Calculated properties

At the r²SCAN+rVV10 level, the reaction Sn-O + H2O → Sn-OH + H-O of one molecule with one Sn-O bond in non-crystalline ZnSnO3 (at one Sn–O bond, 2.15 Å long, picked to give a low transition state, the attacked Sn bound to 6 O and the leaving O bound to 2 Sn and 1 Zn at 102° and 103° to the bond, once reacted) (remark: a learned potential made the glass; other bonds change too; the attacked bond doesn't fully break) shows a Sn–O distance (attacked atom to leaving atom) of 2.21 Å, a distance of the molecule's oxygen atom from the attacked tin atom of 2.03 Å, a r(O_mol···H_transferred) of 2.32 Å and an O···H distance (leaving atom to transferred atom) of 1.06 Å.